DFT results

crystal & space group & method & remark & K/μ & longitudinal wave speed c$_L$ [km s⁻¹] & speed of sound (transverse waves) [km s⁻¹] & average elastic wave velocity v$_m$ [km s⁻¹] & Debye temperature θ$_D$ [K] & minimal lattice thermal conductivity (k$_{min}$) [W/m-K] \\
\hline
Er$_3$Pt$_2$Ga$_9$ & Immm & DFT (r2SCAN) & metallic, and in good metals electrons carry most of the heat & 1.71 & 4.24 & 2.43 & 2.70 & 307 & 0.74 \\
copper metasilicate & Pmma & r²SCAN+rVV10 & - & 2.04 & 4.95 & 2.70 & 3.01 & 400 & 1.2 \\
Hf$_4$Ir$_3$Zn & I4/mmm & DFT (r2SCAN) & metallic, and in good metals electrons carry most of the heat & 3.12 & 3.85 & 1.82 & 2.05 & 233 & 0.61 \\
CaP$_4$ & P2$_1$/c & DFT (r2SCAN) & - & 2.05 & 6.10 & 3.31 & 3.70 & 386 & 0.87 \\
Ba$_4$Mn$_2$PtO$_{10}$ & Cmce & r²SCAN+U & - & 2.06 & 5.04 & 2.74 & 3.06 & 373 & 0.99 \\
C12H12Eu2O16 & P-1 & r²SCAN+rVV10 & - & 2.20 & 4.49 & 2.39 & 2.67 & 366 & 1.1 \\
Y2HfIr4Ga3 & P-4m2 & DFT (r2SCAN) & metallic, and in good metals electrons carry most of the heat & 5.04 & 3.95 & 1.56 & 1.77 & 199 & 0.56 \\
Hg3Se2S & Cmc21 & r²SCAN+rVV10 & - & 4.45 & 3.02 & 1.26 & 1.42 & 140 & 0.34 \\
V3W3Si2 & R32 & DFT (r2SCAN) & metallic, and in good metals electrons carry most of the heat & 1.67 & 6.33 & 3.65 & 4.06 & 504 & 1.3 \\
TiRh$_5$As & P4/mmm & DFT (r2SCAN) & metallic, and in good metals electrons carry most of the heat & 2.10 & 6.00 & 3.24 & 3.62 & 440 & 1.2 \\
K2Pd3S4 & Fddd & DFT (r2SCAN) & - & 2.70 & 3.19 & 1.59 & 1.78 & 185 & 0.43 \\
GdTi$_6$Sn$_4$ & R$\bar{3}$m & DFT (r2SCAN) & metallic, and in good metals electrons carry most of the heat & 1.80 & 5.07 & 2.86 & 3.18 & 347 & 0.81 \\
Cu$_2$CdSiSeS$_3$ & Cm & DFT (r2SCAN) & - & 2.61 & 5.03 & 2.53 & 2.84 & 312 & 0.77 \\
ScNiAs$_2$ & P4/nmm & DFT (r2SCAN) & metallic, and in good metals electrons carry most of the heat & 2.10 & 5.18 & 2.80 & 3.12 & 366 & 0.93 \\
Pt$_2$PdSi & Cmcm & DFT (r2SCAN) & metallic, and in good metals electrons carry most of the heat & 5.29 & 4.31 & 1.68 & 1.90 & 231 & 0.71 \\
antifluorite Na2S & Fm-3m & DFT (r2SCAN) & - & 1.56 & 5.52 & 3.24 & 3.59 & 376 & 0.83 \\